DFT results

Within HSE06 on r2SCAN geometries, an H atom (neighbours Ga at 1.60 Å (which has 3 O), Zn at 1.93 Å (3 O); nearest O at 2.69 and 2.72 Å) at an O vacancy holding two H (charge +1; as two H on metals; the missing O was bonded to 2 Ga and 2 Zn; nearest metals Ga at 1.8 Å, Zn at 2.1 Å, Ga at 2.7 Å, Zn at 3.0 Å and Zn at 3.6 Å) in amorphous InGaZnO4 of low density (5.24 g/cm³) (remark: a learned potential made the glass; the structure isn't a minimum in HSE06; this form is never the stable one in HSE06) is found to have an isotropic hyperfine constant A_iso of ¹H of 5.2 MHz, a ¹H A-tensor principal value (smallest by absolute value) of 3.5 MHz, a ¹H HFCC (intermediate-magnitude principal component) of 3.6 MHz and a ¹H hyperfine interaction along the principal axis of strongest coupling of 8.6 MHz.